Ga₂HgCaBr₈ [R-3, rhombohedral] | r2SCAN+rVV10 | Ga–Br nearest-neighbor distance: 2.26 Å | Ca–Br nearest-neighbor distance: 2.90 Å | Hg–Br nearest-neighbor distance: 3.81 Å
Ni₆CoZr₂ [C2/m, monoclinic] | r2SCAN meta-GGA | Co–Ni nearest-neighbor distance: 2.34 Å | distance between nearest nickel atoms: 2.34 Å | Zr–Ni nearest-neighbor distance: 2.70 Å
Ni₅Nd₂B₄ [C2/m, monoclinic] | r2SCAN meta-GGA | distance between nearest boron atoms: 1.68 Å | Ni–B nearest-neighbor distance: 2.02 Å | Nd–B nearest-neighbor distance: 2.86 Å
MnCe₂O₂Te₂ [C2/m, monoclinic] | r2SCAN meta-GGA | Mn–O nearest-neighbor distance: 2.07 Å | Ce–O nearest-neighbor distance: 2.35 Å | Mn–Te nearest-neighbor distance: 2.98 Å
Ag₄PtPd₇ [P-1, triclinic] | r2SCAN meta-GGA | distance between nearest palladium atoms: 2.75 Å | Pd–Ag nearest-neighbor distance: 2.76 Å | distance between nearest silver atoms: 2.77 Å | Pd–Pt nearest-neighbor distance: 2.77 Å
VFeRu [P-3m1] | r2SCAN meta-GGA | V–Ru nearest-neighbor distance: 2.49 Å | distance between nearest iron atoms: 2.53 Å
C₁₄H₁₅AlBCl₄NO₂ [P-1, triclinic] | r2SCAN+rVV10 | N–H nearest-neighbor distance: 1.03 Å | H–C nearest-neighbor distance: 1.08 Å | C–O nearest-neighbor distance: 1.37 Å | distance between nearest carbon atoms: 1.38 Å | B–O nearest-neighbor distance: 1.39 Å | Al–Cl nearest-neighbor distance: 2.14 Å
Sn₃GaSr₂ [Pmm2, orthorhombic] | r2SCAN meta-GGA | Ga–Sn nearest-neighbor distance: 2.64 Å | distance between nearest tin atoms: 2.85 Å | Sr–Sn nearest-neighbor distance: 3.50 Å
IrFeCaGe₂ [I-4m2, tetragonal] | r2SCAN meta-GGA | Fe–Ge nearest-neighbor distance: 2.45 Å | Ir–Ge nearest-neighbor distance: 2.45 Å | Ca–Ge nearest-neighbor distance: 3.13 Å
C₁₃H₁₆O₂ [C2, monoclinic] | r2SCAN+rVV10 | H–O nearest-neighbor distance: 0.98 Å | C–H nearest-neighbor distance: 1.08 Å | C–O nearest-neighbor distance: 1.22 Å | distance between nearest carbon atoms: 1.39 Å
FrIn3I8 [P-3m1] | r2SCAN+rVV10 | In–I nearest-neighbor distance: 2.70 Å | Fr–I nearest-neighbor distance: 3.94 Å
AuPdZrSc [F-43m, cubic] | r2SCAN meta-GGA | Sc–Au nearest-neighbor distance: 2.91 Å | Sc–Pd nearest-neighbor distance: 2.91 Å | Zr–Pd nearest-neighbor distance: 2.91 Å
RbCdS₂O₈ [P-3, trigonal] | r2SCAN meta-GGA | S–O nearest-neighbor distance: 1.46 Å | Cd–O nearest-neighbor distance: 2.26 Å | Rb–O nearest-neighbor distance: 3.01 Å
RbZnPuTe3 [Cmcm] | r2SCAN+rVV10 | Zn–Te nearest-neighbor distance: 2.63 Å | Pu–Te nearest-neighbor distance: 3.13 Å | Rb–Te nearest-neighbor distance: 3.65 Å
CaGe₂ [P6₃mc, hexagonal] | r2SCAN meta-GGA | distance between nearest germanium atoms: 2.54 Å | Ca–Ge nearest-neighbor distance: 2.99 Å
Ca2Ni3GaAs4 [P-4m2] | r2SCAN meta-GGA | Ni–As nearest-neighbor distance: 2.34 Å | Ga–As nearest-neighbor distance: 2.54 Å | Ca–As nearest-neighbor distance: 3.13 Å